First-principles data

Q: What does r2SCAN give for Ta2FeCaN4 (space group Cmcm)?
A: The electrons per atom (filled shells, Fe 3d) is 6.5, the band centre from the Fermi level (filled shells, Fe 3d) is -3.10 eV, the electrons per atom (filled shells, Ta 5d) is 3.1, the band centre from the Fermi level (filled shells, Ta 5d) is -4.87 eV, the electrons per atom (filled shells, N 2p) is 4.3 and the band centre from the Fermi level (filled shells, N 2p) is -5.17 eV.

Q: What does r2SCAN give for AlCa (space group Cmcm)?
A: The electrons per atom (filled shells, Al 3p) is 2.9 and the band centre from the Fermi level (filled shells, Al 3p) is -2.08 eV.